gas-phase ion-pair formation e⁻ + GaMe(OMe) → GaMe⁺ + OCH3⁻ + e⁻ by PBE0-D3(BJ)//ωB97X-D3(BJ) (remark: not checked against measurements) => thermochemical threshold energy at 0 K 8.58 eV
missing O atom with N added, near the boundary of amorphous Al$_{2}$O$_{3}$ on amorphous InGa$_{3}$Zn$_{2}$O$_{8}$, 4.9 Å into the a-InGa$_{3}$Zn$_{2}$O$_{8}$ from interface 1 by HISS (remark: one site in one model; not checked against measurements) => binding energy (positive if bound) relative to a free N atom (charge +1 before and after) 3.11 eV, binding energy (positive if bound) relative to a free N atom (charge 0 before and after) 4.04 eV, binding energy (positive if bound) relative to a free N atom (Fermi level at the CBM of amorphous InGa3Zn2O8) 4.70 eV
(Ca, Ta)-codoped AlN in the rocksalt structure (4.17% and 2.08% of cation sites, respectively), zero stress, one Al$_{45}$Ca$_{2}$TaN$_{48}$ special quasirandom structure (SQS) by r2SCAN+rVV10 (remark: this method missed its lab check) => energy relative to the wurtzite phase 295.5 meV per formula unit
gas-phase dissociative electron attachment e⁻ + HfH(NMe2)3 → HfH(NMe2)2 + NMe2⁻ by B2GP-PLYP-D3(BJ)//ωB97X-D3(BJ) (remark: not checked against measurements) => thermochemical threshold energy at 0 K 3.93 eV
InGaZnO$_{4}$ quenched into the amorphous state at 3 K ps⁻¹, Zn atom (bonded to 4 O; to 5 O without the defect; 2.79 Å from the defect) at an O vacancy (charge 0; the missing O was bonded to 1 In, 1 Ga and 1 Zn; nearest metals In at 1.7 Å, Zn at 2.0 Å, Ga at 2.1 Å, Zn at 2.8 Å and Ga at 3.1 Å) by r2SCAN (remark: not checked against measurements; a learned potential made the glass; it may ionize in a larger cell; with the core hole its sign may differ) => initial-state Zn 1s binding-energy shift (relative to its element's mean in the defect-free film) 0.34 eV, initial-state Zn 1s binding-energy shift (relative to the same atom without the defect) 0.16 eV
RuI$_{2}$ adsorbed on the Al-terminated RuAl(100) surface by RPBE//rev-vdW-DF2 (remark: the same calculation in rev-vdW-DF2 missed its lab check) => formation energy (against Ru(s), HI(g) and H2(g)) -2.18 eV
orthorhombic Pca2_1 Hf$_{0.5}$Zr$_{0.5}$O$_{2}$ with La and Ti on 6.25% and 3.12% of the cation sites and compensating V_O on 1.56% of the O sites, mechanically free, single Zr$_{15}$Hf$_{14}$La$_{2}$TiO$_{63}$ SQS, monodomain, long axis as 1, polarization as 3, sign of P taken from the fluorite reference by PBEsol (remark: not checked against measurements) => piezoelectric constant e33 -1.49 C/m², piezoelectric constant e31 -1.60 C/m², piezoelectric constant e32 -1.65 C/m², piezoelectric constant e15 -0.30 C/m², piezoelectric constant e24 0.72 C/m²
silicon (100)-(2×1) with a single hydrogen on each dimer atom, etch step H2O2(g) → H2O (near the surface, with no covalent bond to it) + O (on its neighbour Si and the site's own Si), with the surface's Si-Si (the named bond) parted (the first reaction of H2O2 near the Si-Si back bond of (*Si)2(*SiH)SiF), A = 1.18 nm² per surface cell by rev-vdW-DF2//r2SCAN+rVV10 (remark: not checked against measurements) => adsorption energy before reaction (negative if bound) -0.35 eV, reaction energy (from the separated reactants to the product) -4.98 eV
alpha-quartz SiO$_{2}$ (space group P3$_{2}$21), Nb replacing Si, total spin moment of 0 μB in the +1 charge state and 1 μB in the 0 charge state by HSE06 => transition level above valence band (+1/0) 4.74 eV, transition level below conduction band (+1/0) 3.08 eV
the gas-phase dissociative ionization e⁻ + ZrCl4(PMe3) → ZrCl3(PMe3)⁺ + Cl + 2 e⁻ by r2SCAN-D4//ωB97X-D3(BJ) (remark: not checked against measurements) => thermochemical threshold energy at 0 K 10.52 eV
gaseous 4-MeOC6H4NH2, name: 4-methoxyaniline by binary-encounter-Bethe (BEB) theory on Hartree-Fock orbitals with an ωB97M-V threshold => peak total electron-impact ionization cross section 18.8 Å²
the gas-phase dissociative ionization e⁻ + GaMe(iPr) → Ga(iPr) + CH3⁺ + 2 e⁻ by CCSD(T)//ωB97X-D3(BJ) (remark: not checked against measurements) => thermochemical threshold energy at 0 K 11.23 eV
bare Ru(0001), reaction MoO2Cl2 → MoO2Cl2* (between the inhibitors) at a full inhibitor layer of trimethoxy(propyl)silane (bound by Si(nPr)(OMe)3 → SiC6H15O3* + ½ H2; 1.9 per nm²), 1.57 nm² cell, gas at 10 Pa by transition-state theory on rev-vdW-DF2//r2SCAN+rVV10 (remark: not checked against measurements; from a constrained structure, not a true saddle; the adsorbed precursor is ionized, so this holds only at about one per cell; the inhibitors move aside, over an unknown barrier; the product can fall back, so it assumes a further step that takes 1 s; the top may be a constrained point on the way into the layer; with estimated vibrations) => log10 of the net rate per site in s⁻¹, ignoring competing reactions (250 °C) -0.7, log10 of the net rate per site in s⁻¹, ignoring competing reactions (400 °C) -2.8, log10 of the net rate per site in s⁻¹, ignoring competing reactions (550 °C) -4.7
rutile SnO2 (space group P42/mnm), Ce on Sn's site by r2SCAN (remark: this charge state isn't settled) => distance from the Ce atom to its nearest neighbour, O (charge +1) 2.14 Å, displacement of the Ce atom from the lattice site (charge +1) 0.17 Å
Mo(NH$_{2}$)I* → MoI* + NH$_{2}$* on the Mo/N-terminated β-Mo$_{2}$N(001) surface by RPBE//rev-vdW-DF2 (remark: the program warned about an electronic state) => activation barrier from the adsorbed reactant 1.19 eV
In-Ga-O in the amorphous phase (In:Ga at. ratio 1:5), O atom (bonded to 3 Ga; 3.99 Å from the defect) at an O vacancy (charge +2; the missing O was bonded to 3 Ga; nearest metals Ga at 2.1 Å, Ga at 2.6 Å, Ga at 2.7 Å, Ga at 3.1 Å and Ga at 3.4 Å) by r2SCAN (remark: such values missed their lab check; a learned potential made the glass; includes a lasting rearrangement of the glass) => quadrupole coupling C_Q of ¹⁷O 4.63 MHz, field-gradient asymmetry η 0.28
single V atom on bicrystalline freestanding monolayer h-BN, 21.8° tilt boundary, 5-7 ring structure with B-B bonds by RPBE on r2SCAN+rVV10 geometries (remark: not checked against measurements; assumes that the spin changes freely) => barrier to pass through the sheet from where it lands (from above) 1.70 eV, barrier to pass through the sheet from where it lands (from below) 1.36 eV
Si-H scission by H$_{2}$F$_{3}$⁻ (aq., Si(OSiH$_{3}$)$_{3}$-H cluster for native Si oxide), microsolvated by 3 extra waters, 1 mol/L etchant, associative route, not the most favorable path found by ωB97M-V/C-PCM//B3LYP-D4 (remark: this method missed its lab check) => Gibbs energy barrier at 25 °C (largest rise from the reactants or any minimum reached first) 86.7 kJ/mol
Ga-Zn-O in the amorphous phase (Ga:Zn at. ratio 1:2), Ga atom (neighbours O at 1.87, 1.93, 1.97, 2.00 and 2.02 Å; nearest metal Ga at 2.80 Å; 5.02 Å from the defect) at an O vacancy (charge +1; the missing O was bonded to 4 Zn; nearest metals Zn at 1.7 Å, Zn at 1.7 Å, Zn at 2.2 Å, Zn at 3.2 Å and Zn at 3.3 Å) by HSE06 on r2SCAN geometries (remark: not checked against measurements; a learned potential made the glass; the structure isn't a minimum in HSE06; this method's Ga and In couplings were 30 to 70% too small in two measured radicals; the isotropic part lacks core polarization; this form is never the stable one in HSE06) => isotropic ⁶⁹Ga hyperfine coupling 43.0 MHz, principal ⁶⁹Ga hyperfine value (smallest in size) 40.7 MHz, principal ⁶⁹Ga hyperfine value (middle in size) 41.0 MHz, principal ⁶⁹Ga hyperfine value (largest in size) 47.3 MHz
SiFCH3 adsorbed on Si-terminated NbSi2(10-12) by optB88-vdW//rev-vdW-DF2 (remark: the same calculation in rev-vdW-DF2 missed its lab check) => formation energy (against CH4(g), SiH4(g), HF(g) and H2(g)) -1.51 eV
amorphous In-Ga-Zn oxide (In:Ga:Zn = 1:1:4), Ga atom (bonded to 4 O; 3.76 Å from the defect) at an O vacancy holding one H (charge +1; as H on metal; the missing O was bonded to 1 In, 1 Ga and 1 Zn; nearest metals In at 1.8 Å, Zn at 2.5 Å, Ga at 2.6 Å, In at 3.2 Å and Zn at 3.4 Å) by r2SCAN (remark: not checked against measurements; a learned potential made the glass; without the cell's charged background, about 0.2 eV higher per unit of positive charge; with the core hole its sign may differ) => initial-state Ga 1s binding-energy shift (relative to its element's mean in the defect-free film) 0.05 eV, initial-state Ga 1s binding-energy shift (relative to the same atom without the defect) 0.25 eV
ZnF$_{2}$(110), reaction Zn* + 2 F* + 2 C2H6(g) → Zn vacancy + Zn(C2H5)2(g) + 2 HF(g) at a top Zn atom (originally bonded to 5 F), A = 1.65 nm² per surface cell by HSE06-D3(BJ)//r2SCAN+rVV10 (remark: r2SCAN+rVV10 missed its lab check on which materials etch) => overall reaction energy per atom removed 5.46 eV
the gas-phase dissociative ionization e⁻ + C6F14 → CF3CF2CFCF2CF2CF3⁺ (rearranged) + F + 2 e⁻, parent molecule: perfluorohexane by ωB97M-V//ωB97X-D3(BJ) => thermochemical threshold energy at 0 K 14.05 eV
a-In–Ga–Zn–O with cation ratio In:Ga:Zn = 1:4:1, H atom (neighbours Ga at 1.70 Å (which has 4 O), Zn at 1.81 Å (3 O); nearest O at 2.53 and 2.58 Å) at an O vacancy holding one H (charge 0; as H on metal; the missing O was bonded to 2 Ga and 1 Zn; nearest metals Ga at 1.8 Å, Ga at 2.0 Å, Zn at 2.1 Å, Ga at 2.9 Å and Ga at 3.6 Å) by LAK on r2SCAN geometries (remark: a learned potential made the glass; it may ionize in a larger cell; this form is never the stable one in HSE06) => net s spin on the atom (in its PAW sphere) 0.028 electrons
a free-standing (001) film of 7 cation layers cut from α-PbO2-type (Pbcn) TiO2, indexed on a 4.5 × 5.5 × 4.9 Å cell, bare by r2SCAN+rVV10 (remark: not checked against measurements; the k-mesh can miss a band edge) => ionisation energy (mean of both faces) 7.25 eV, electron affinity (mean of both faces) 4.33 eV, calculated band gap (counting any surface states) 2.9 eV
polar o-ZrO$_{2}$ with 3.12% of the cations replaced by Sr and 1.56% of the O sites left vacant as compensation, -3% biaxial strain relative to the polar phase's (001) plane, lowest-energy orientation for this phase, one Zr$_{31}$SrO$_{63}$ SQS cell by r2SCAN+rVV10 => effective coordination number of Sr 6.1, mean bond length of Sr 2.438 Å, effective coordination number of Zr 6.6, mean bond length of Zr 2.135 Å, effective coordination number of O 3.3, mean bond length of O 2.135 Å
gas-phase dissociation InMe2(GeH3) → InMe(GeH3) + CH3 by B2GP-PLYP-D3(BJ)//ωB97X-D3(BJ) (remark: not checked against measurements) => bond dissociation energy at 0 K 2.59 eV
one Sn atom on free-standing monolayer 1H-WS2 with one S vacancy in the upper face, where it lands from above, in a periodic sheet of 80 atoms by r2SCAN+rVV10 => highest filled level relative to the vacuum (on the atom's side) -5.44 eV, lowest empty level relative to the vacuum (on the atom's side) -4.82 eV
substrate-free alpha-Al$_{2}$O$_{3}$ film (R$\bar{3}$c corundum) with (10$\bar{1}$0) orientation and 12 layers of cations, H$_{2}$O adsorbed on both surfaces at 9 per 62 Å² each, indexed to lattice parameters 4.8, 4.8 and 13.0 Å by r2SCAN+rVV10 (remark: not checked against measurements) => effective coordination number in cation layer 1 (counted from the surface, mean of both faces) 5.8, effective coordination number in cation layer 2 (counted from the surface, mean of both faces) 5.8, effective coordination number in cation layer 3 (counted from the surface, mean of both faces) 5.8, effective coordination number in cation layer 4 (counted from the surface, mean of both faces) 5.8, effective coordination number in cation layer 5 (counted from the surface, mean of both faces) 5.8, effective coordination number in cation layer 6 (counted from the surface, mean of both faces) 5.8
In-Ga-O in the amorphous phase (In:Ga at. ratio 3:1), O atom (bonded to 3 In and 1 Ga; 3.58 Å from the defect) at interstitial H (charge -1; as H on metal; nearest metals In at 1.8 Å, In at 1.9 Å, Ga at 3.1 Å, In at 3.2 Å and In at 3.4 Å) by LAK on r2SCAN geometries (remark: such values missed their lab check; a learned potential made the glass; usually not the lowest form at this charge; includes a lasting rearrangement of the glass) => quadrupole coupling C_Q of ¹⁷O -2.50 MHz
the aqueous cleavage of the Hf-N bond of Hf(OH)3-NHHf(OH)3 (a cluster model of the oxidised surface of a nitride of Hf) by F⁻, 3 further explicit waters, etchant at 1 mol/L, a path on which the metal first binds the new group by PBE0-D3(BJ)/SMD//B3LYP-D4 (remark: this method missed its lab check; the change with temperature is unreliable; the metal has fewer neighbors than in many solids, so may react far more easily than its film; the metal may hold too few waters; ωB97M-V's barriers on metals are below measured ones; forms with a further bridge, which can be much lower, were left out) => log10 of the Eyring rate per bond in s⁻¹ (80 °C, 1 mol/L of etchant) 1.7
gas-phase reaction W(CH3)6 → W(CH3)5 + CH3 by CCSD(T)//PBE0-D3(BJ) => reaction enthalpy at 298 K 157.1 kJ/mol